Simulation summary

monoclinic As2SeSCl2 (Pm)
functional: rSCAN
theoretical energy band gap: 1.19 eV

monoclinic AlNaSe2 (C2/c), (001) biaxial strain, ε = -1.6%
functional: r2SCAN
theoretical energy band gap: 3.30 eV

CuCN2 (P21/c)
functional: HSE06
theoretical energy band gap: 0.00 eV

monoclinic Na4HCl2Br (P2/m)
functional: vdW-DF-cx
theoretical energy band gap: 4.03 eV